According to r²SCAN+U, HgMo(SO4)2 (R-3) has an abs(m_spin) on Hg (SOC) of 0.40 Bohr magnetons and an abs(m_spin) on Mo (SOC) of 1.80 Bohr magnetons.

According to DFT (r2SCAN), HfTiMoCo (F-43m) has an abs(m_spin) on Co (SOC) of 0.85 Bohr magnetons.

According to DFT (r2SCAN), Fr4AmO5 (C2) has an abs(m_spin) on Am (SOC) of 2.87 Bohr magnetons.

At the DFT (r2SCAN) level, Fe4Pt5Ga (P4/mmm) shows an abs(m_spin) on Fe (SOC) of 3.29 Bohr magnetons.